DFT results

Calculations on rhombohedral strontium manganese oxide (Sr6Mn5O15) [R32] with r2SCAN+U yield a formation energy per atom of -2.61 eV atom⁻¹.